DFT results

FeNi2Au (space group P-1) by r2SCAN => ΔEf -0.05 eV per atom
BaCl2F8 (space group I-4) by r2SCAN => ΔEf -1.65 eV per atom
SrZnAl2S5 (space group Pna2_1) by r2SCAN => ΔEf -1.45 eV per atom
AsSe2 (space group C2) by r²SCAN+rVV10 => ΔEf -0.09 eV per atom
AgFeO(SeO3) (space group Pbca) by r²SCAN+U+rVV10 => ΔEf -1.04 eV per atom
Al3C2N (space group R-3m) by r2SCAN => ΔEf -0.51 eV per atom
MoCrP2 (space group P-6m2) by r2SCAN => ΔEf -0.55 eV per atom
LiSm2YTe5 (space group Cmc2_1) by r2SCAN => ΔEf -1.53 eV per atom
Ni2Hf3Si2O4 (space group I4/mmm) by r2SCAN => ΔEf -2.17 eV per atom
dibarium ferrite (Ba2Fe2O5) (space group P1) by r2SCAN => ΔEf -2.33 eV per atom
Ca2Mg4NiS7 (space group R-3m) by r2SCAN => ΔEf -1.67 eV per atom
Ta3AgSi (space group Cm) by r2SCAN => ΔEf -0.30 eV per atom
TaSe5 (space group P2_1), non-spin-polarized by r²SCAN+rVV10 => ΔEf -0.42 eV per atom
ordered Sc0.5Ga0.5N (space group P6_3mc) by r2SCAN => ΔEf -1.23 eV per atom
CuSn2Bi3 (space group P3m1) by r²SCAN+rVV10 => ΔEf 0.05 eV per atom
ordered Mg0.5Zn0.5MnGe (space group P4mm) by r2SCAN => ΔEf -0.17 eV per atom
Mn3Zn3C (space group Pbcm) by PBEsol => ΔEf 0.01 eV per atom
Sn2VO3(BO3) (space group P-1) by r²SCAN+rVV10 => ΔEf -2.19 eV per atom
Mo4C3 (space group Pmn21), no spin by r2SCAN => ΔEf -0.11 eV per atom
InTaS4 (space group P2_1/c) by HSE06+D3 => ΔEf -0.84 eV per atom
BiSnCl5 (space group Cc) by r²SCAN+rVV10 => ΔEf -1.21 eV per atom
KMnMoO4F (space group C2/c) by HSE06 => ΔEf -2.27 eV per atom
Nb2Ni3P4 (space group P-3m1) by r²SCAN+rVV10 => ΔEf -0.73 eV per atom
SrMgIn2O5 (space group P21/m) by r2SCAN => ΔEf -2.29 eV per atom